RPBE on r2SCAN geometries gives Ge impurity in Al1 Ru1 (Pm-3m, No. 221) (element-rich limits at μi = μi(pure element) or where a vacancy formation energy reaches zero, other compounds neglected) (remark: the same calculation in r2SCAN missed its lab check; this route is in doubt) an activation energy for Ru-vacancy-mediated diffusion at equilibrium under Ru-rich conditions, referenced to the most stable site of 4.92 eV, an equilibrium activation energy Q for diffusion via Al vacancies in the Ru-rich limit, measured from its lowest-energy site of 5.07 eV, an equilibrium activation energy Q for diffusion via Ru vacancies in the Al-rich limit, measured from its lowest-energy site of 1.95 eV and an activation energy for Al-vacancy-mediated diffusion at equilibrium under Al-rich conditions, referenced to the most stable site of 7.18 eV.